First-principles data

When trigonal NbW₂ (space group #164) is calculated with PET-MAD-S 1.6 (machine-learned potential), the V/N is 16.6 Å³ per atom.
When a two-dimensional (2D) nanosheet of monoclinic ordered W₀.₄Mo₀.₆SSe (space group #8) (1 layer thick) is calculated with optB88-vdW, the theoretical band gap Eg is 1.59 eV.
We ran PET-OMAD-S (machine-learned potential) on a neutral hafnium vacancy defect (Vac(Hf)) (next to 2 C and 4 N) in orthorhombic Hf₃TaC₂N₂ (space group #65) (32-atom supercell, elemental reference states) and found that its energy of formation is 3.66 eV.
When Ca2Cu4SiGe (space group P-3m1) is calculated with PBEsol, the density of electronic states g(E) within roughly 0.2 eV on either side of the Fermi level is 0.361 states/eV per atom, the polycrystalline shear modulus in the Voigt-Reuss-Hill approximation is 40.17 GPa, the Young's modulus E in the Hill approximation is 101.0 GPa, the elastic constant C11 is 183.5 GPa, the elastic constant C12 is 66.45 GPa and the elastic constant C13 is 19.69 GPa.
When monoclinic ordered CoSn₀.₅Ge₀.₅ (space group #14) is calculated with PET-OMat-S (machine-learned potential), the lowest q = 0 optical phonon frequency ν_opt (minus sign if imaginary) is 84.08 cm-1.
When a neutral interstitial hydrogen atom (Hᵢ) in orthorhombic germanium monosulfide (space group #38) (24-atom simulation cell) is calculated with HSE06, the density of electronic states g(E) within roughly 0.4 eV on either side of the Fermi level is 0.128 states/eV per atom.
When a substitutional hafnium impurity at the niobium site (Hf(Nb)) (next to 1 C and 5 N) in monoclinic Ti₅Nb₃C₂N₆ (space group #6) (sublattice concentration 1/6) is calculated with HSE06, the density of electronic states g(E) within roughly 0.4 eV on either side of the Fermi level is 0.302 states/eV per atom.
We ran r²SCAN+SOC on a (100) slab of monoclinic AgSbSe₃ (space group #12) (20.4 Å thick film) and found that its density of electronic states g(E) within roughly 0.2 eV on either side of the Fermi level is 0.519 states/eV per atom.
When a substitutional manganese impurity at the molybdenum site (Mn(Mo)) in tetragonal ordered W₀.₅Mo₀.₅Si (space group #99) (sublattice concentration 1/8) is calculated with HSE06 (remark: doubtful: it includes the strain energy of another functional's geometry), the energy of substitution is 2.42 eV.
When monoclinic Zn₂GeSi₂O₈ (space group #12) is calculated with r2SCAN, the ΔEf is -2.23 eV/atom.
We ran PBEsol on a substitutional gold impurity at the zinc site (Au(Zn)) in rhombohedral ordered Mg₀.₂₅Hg₀.₅Zn₀.₂₅S (space group #160) (sublattice concentration 1/4) and found that its energy of substitution is 2.33 eV.
When orthorhombic ordered Ba₀.₂₅Sr₀.₇₅O₂ (space group #69) is calculated with HSE06, the formation energy referenced to the Immm phases of SrO₂ and BaO₂ is 10.80 meV per atom.